First-principles data

LiGaS$_2$ (lithium thiogallate) [P-3m1], (0001) biaxial strain, ε = +3%
functional: DFT-PBEsol
lattice parameter along the a axis: 3.620 Å
c lattice constant: 5.952 Å
ρ$_{calc}$: 3.460 g cm⁻³
mean nearest-neighbor separation: 2.530 Å
min. S–1NN distance: 2.492 Å
distance from sulfur to the furthest atom in its first coordination sphere: 2.644 Å
experiment: unstrained LiGaS2 (Pna21): density = 2.94 g/cm³ (calculated X-ray density)

MnBi$_2$Te$_4$, sheet, biaxial in-plane strain ε = +1.6%
functional: DFT-r2SCAN
calculated band gap: 1.1 eV

Zr3Si3N8 [P-6], +1.6% biaxial strain in the (0001) plane, other dimensions held
functional: HSE06@PBE
calculated band gap: 3.3 eV

B2 LiMg [Pm-3m], at 6 GPa
functional: revPBE
remark: without LO-TO splitting
highest Γ-point phonon frequency: 381 cm-1

ordered YTa$_{0.5}$Nb$_{0.5}$O$_4$ [P2], under an applied pressure of 4 GPa
functional: DFT-r2SCAN
calculated band gap: 4.0 eV

K$_4$PtNi [R-3m]
functional: PET-OMat-S (machine-learned potential)
cell volume per atom: 38 Å3/atom

PtCoNi$_6$ [P4/mmm]
functional: SevenNet-l3i5 (machine-learned potential)
elastic stiffness c44: 110.6 GPa
Poisson's ratio ν$_H$ in the Hill approximation: 0.343
speed of sound (longitudinal, polycrystalline): 5.588 km/s
polycrystalline transverse sound velocity: 2.732 km/s
Debye temperature from elastic constants: 404.8 K

HfSnO4 [Cmmm]
functional: DFT-PBEsol
total energy with respect to the R-3m structure: -123.8 meV per atom